DFT results

- AlHI₂ on Al/Ir-terminated IrAl(110): rev-vdW-DF2 (remark: a bond is so stretched that an adsorbate may be little more than its pieces; some starts fell apart, so it may be short-lived) smallest bond length between Al of the adsorbate and Ir of the surface 2.46 Å, shortest bond between an Al atom of the adsorbate and an Al atom of the surface 2.92 Å, smallest bond length between H of the adsorbate and Ir of the surface 1.64 Å, length of the Al–I bond in the adsorbed state 2.57 Å